First-principles data

## Co6HfZr2Si6 (I4/mmm)
r²SCAN results
enthalpy of formation: -0.74 eV per atom

## TiCoSi4 (R-3m)
r²SCAN results
cell volume per atom: 14.4 Å3/atom

## CdZn5SSe5 (P3m1), In on the Zn site (site 1 of 5), 1 out of 15
LDA results
remark: doubtful: the moment doesn't fit the electron count, so bands are partly filled on this k-mesh
calculated max. energy gap near E_F: 0.652 eV
calculated ε(lowest unoccupied) − ε(highest occupied): 0.000 eV

## Ta5WAs6 (Amm2)
PET-OMAD-S (machine-learned potential) results
bulk modulus: 177 GPa

## Ga8Te2Se3S3 (P1), neutral Te vacancy (site 2 of 2), 32-atom cell, from the pure elements
r²SCAN+D3(BJ) results
formation energy E_f: 1.87 eV

## D019 Ti3In (P63/mmc), Na substituting for Ti, 1 in 18
r²SCAN results
unit-cell edge length a: 5.928 Å
unit-cell parameter c: 4.795 Å
average bond length at the dopant site (12 nearest neighbors): 3.003 Å
ΔV_atom/V_atom: 1.488 %

## Si8CGe7 (Pmm2), neutral Si vacancy (site 2 of 6), 32-atom cell, from the pure elements
SevenNet-l3i5 (machine-learned potential) results
formation energy E_f: 1.43 eV

## MoW2Mn6Si3 (C2/m)
WC results
calculated band gap E_g: 0.00 eV

## Sc3Pd2Zn3 (P-62m)
r²SCAN results
electronic density of states near the Fermi level (within about 0.4 eV): 0.630 states/eV per atom

## (110)-oriented V5Cr4Ni surface (P4/mmm), 8.2 Å thick film
BLYP results
remark: doubtful: it includes the strain energy of another functional's geometry
surface energy per unit area: 2.26 J/m2

## CrIr5 (Cmmm)
r²SCAN results
electronic density of states near the Fermi level (within about 0.4 eV): 0.782 states/eV per atom
degree of spin polarisation around E_F: 20.37 %
highest spin magnetic moment among all atomic sites: 2.214 Bohr magnetons

## CoNiCu4 (P3m1)
PET-OMat-S (machine-learned potential) results
bulk modulus: 159 GPa

## (110)-oriented RuNi4Al5 surface (P4/m), 13.6 Å thick film
HSE06 results
electronic density of states near the Fermi level (within about 0.2 eV): 0.286 states/eV per atom

## PdNiSn, (010)-cut slab, film thickness ~9 Å, plane indexed on the ordered lattice, Cu replacing the outermost Pd atoms
r²SCAN results
calculated band gap E_g: 0.00 eV

## CuTi2Si2 (C2/m)
r²SCAN results
electronic density of states near the Fermi level (within about 0.4 eV): 0.530 states/eV per atom

## (100)-oriented LaRhPdIn2 surface (P4/nmm), 6.8 Å thick film
HSE06 results
remark: doubtful: it includes the strain energy of another functional's geometry
surface energy per unit area: 1.04 J/m2

## Cs2Fe4SbP3 (Amm2)
r²SCAN results
cell volume per atom: 22.2 Å3/atom

## VPtS4 (C2/m), neutral S on the Pt site, periodic cell with 36 atoms
rVV10 results
electronic density of states near the Fermi level (within about 0.4 eV): 0.371 states/eV per atom
degree of spin polarisation around E_F: 46.09 %
total spin moment per cell: 6.047 Bohr magnetons
highest spin magnetic moment among all atomic sites: 1.146 Bohr magnetons

## (110)-oriented Pb2Sn2S3Se surface (P4mm), 14.7 Å thick film
HISS+SOC results
electron affinity: 3.64 eV

## Ti9Fe2Au16 (C2/m), far configuration
OFR2 results
electronic density of states near the Fermi level (within about 0.4 eV): 0.451 states/eV per atom

## MgLa2Zn (P4/mmm), Y on the La site, 1 out of 16
r²SCAN results
substitution energy: 0.04 eV

## Hf6TiN7 (I4/mmm), Zr on the Hf site (site 1 of 3), x_Zr = 16.7%
HSE12 results
electronic density of states near the Fermi level (within about 0.4 eV): 0.264 states/eV per atom

## (110)-oriented FePt2Zn surface (P4/mmm), 9.8 Å thick film
PBEsol results
surface energy per unit area: 2.20 J/m2

## Rh3Cu (P-6m2), neutral Rh vacancy defect (next to 3 Cu and 9 Rh), periodic cell with 36 atoms
PBEsol results
remark: doubtful: the average over energy may be far from the value at the Fermi level itself, and can even change the other way
electronic density of states near the Fermi level (within about 0.4 eV): 1.437 states/eV per atom